compound & space group & case & functional & remark & result \\
\hline
tetragonal SrTiO₃ & I4/mcm, no. 140 & substitutional Tc on the Ti site (TcTi), charge -1, spin 1, about C2h symmetry, nucleus: Tc with 6 O at 1.98 to 2.02 Å, part of the defect and with the most spin & HSE06 & not checked against measurements; some of the distortion may be the host's own & e²qQ/h of ⁹⁹Tc -20.8 MHz; η_EFG 0.13 \\
rutile GeO2 & P42/mnm & Tc on Ge's site, charge +1, spin 1, about C2h symmetry, nucleus: Tc with 6 O at 1.91 to 1.94 Å, part of the defect and with the most spin & r2SCAN on HSE06 geometries & not checked against measurements; the ground state is unsure & e²qQ/h of ⁹⁹Tc 52.1 MHz \\